First-principles data

Al2Ge2O7 (No. 43) by HSE06 hybrid DFT → theoretical minimum vertical gap between the valence and conduction bands 5.43 eV